scalar-relativistic CCSD(T) predicts that the Be + Hf system (two neutral atoms in free space) (lowest-energy state found, classical scattering from the repulsive branch, as a function of c.m. collision energy) (remark: not checked against measurements) has a diffusion cross section at 100 eV of 2.36 Å², a diffusion cross section at 300 eV of 1.31 Å², a diffusion cross section at 1000 eV of 0.609 Å² and a diffusion cross section at 3000 eV of 0.269 Å².
B2GP-PLYP-D3(BJ)//ωB97X-D3(BJ) gives the gas-phase dissociative electron attachment e⁻ + HfCp2(OMe) → HfCp(OMe)⁻ + Cp (remark: not checked against measurements; spin-contaminated) a thermochemical onset at 0 K of 4.26 eV.
r²SCAN+rVV10 predicts that wurtzite GaN with 66.7% Sc on the cation sublattice (fully relaxed, single Sc₃₂Ga₁₆N₄₈ SQS, single domain) (remark: this method missed its lab check) has a piezoelectric charge coefficient (d33) of 63.4 pm/V, a piezoelectric charge coefficient (d31) of -19.5 pm/V, a piezoelectric charge coefficient (d15) of -0.3 pm/V and an effective thin-film piezoelectric constant d33,f, clamped in plane, along c of 32.80 pm/V.
r²SCAN on HSE06 geometries predicts that the silicon self-interstitial (Siᵢ) in β-silicon nitride (charge -1, spin 1/2, about Cs symmetry, nucleus: Si with 1 N at 2.08 Å and 1 Si at 2.28 Å, part of the defect and with the most spin) has a Voronoi spin population of the atom of 0.650 electrons.
optB88-vdW//rev-vdW-DF2 predicts that the reaction CoCp(CO)2(g) + 4 SiH3Cl(g) → CoSi2(s) + 2 SiCl2(g) + 5/2 C2H2(g) + 2 CO(g) + 6 H2(g) (remark: this method missed its lab check, putting depositions too far uphill) has a ΔE_rxn (electronic) of 7.95 eV, a reaction Gibbs energy at 200 °C with all gaseous species at partial pressures of 1 bar of 2.56 eV, a reaction Gibbs energy at 300 °C with all gaseous species at partial pressures of 1 bar of 1.56 eV and a reaction Gibbs energy at 400 °C with all gaseous species at partial pressures of 1 bar of 0.56 eV.
r²SCAN-D4/SMD//B3LYP-D4 predicts that the aqueous cleavage of the Si-O bond of Si(OH)3-OSiH3 (a cluster model of SiO2) by water (6 further explicit waters, in pure water, associative path) (remark: this method missed its lab check) has a G(reactant complex) − G(separated reactants) at 25 °C of 0.7 kJ mol⁻¹, a relative Gibbs energy of intermediate 1 (adduct, 25 °C, separated reactants = 0) of 61.6 kJ mol⁻¹, a Gibbs free energy change from the separated reactants to the second intermediate, an adduct, at 25 °C of 66.3 kJ mol⁻¹ and a ΔG_PC relative to isolated reactants (T = 25 °C) of 14.8 kJ mol⁻¹.
HSE06 predicts that wurtzite ZnO with 25% Cd on the cation sublattice (fully relaxed, single Zn₃₆Cd₁₂O₄₈ SQS, single domain) (remark: not checked against measurements) has a C11 of 189 GPa, a C12 of 113 GPa, a C13 of 100 GPa, a C33 of 186 GPa and a C44 of 36 GPa.
LAK gives PdCu4 (space group P42/m) (r2SCAN structure) a ⟨v_F⟩ of 8.51 ×10⁵ m/s.
PBE0-D3(BJ)//ωB97X-D3(BJ) predicts that electron-induced dipolar dissociation (DD) of an isolated Al(OH) molecule into Al⁺ and [OH]⁻ (remark: not checked against measurements) has a thermochemical onset at 0 K of 9.91 eV.
LDA on r²SCAN geometries gives slip by [0001] on (10-10) in CdSe (space group P63mc) (between atomic planes 2.51 Å apart) (remark: not checked against measurements; a relaxation didn't converge; the crystal came apart on this path, so it's no barrier to slip) a γ_us (normal relaxation only) of 1147 mJ/m².
transition-state theory on HSE06-D3(BJ)//r²SCAN+rVV10 predicts that the reaction Mo(C6H6)2 → Mo(C6H6)* + C6H6 on AlN(0001) with 75% of the surface Al atoms bearing NH₂ and 25% bearing NH₃ (at a gas pressure of 10 Pa, in a 1.00 nm² simulation cell) (remark: r2SCAN+rVV10 missed its lab check on sticking probabilities; a lower path may exist; an upper limit; from a constrained structure, not a true saddle; the polar slab has an unscreened field; with estimated vibrations) has an Arrhenius activation energy of the reaction from the adsorbed state at 250 °C of 2.36 eV and a log10(k/s⁻¹) from the adsorbed state at 250 °C of -10.8.
r²SCAN gives the (112) coherent twin boundary in cubic molybdenum (Mo) (space group Im3̄m, no. 229) (remark: not checked against measurements) a planar fault energy of 637 mJ/m².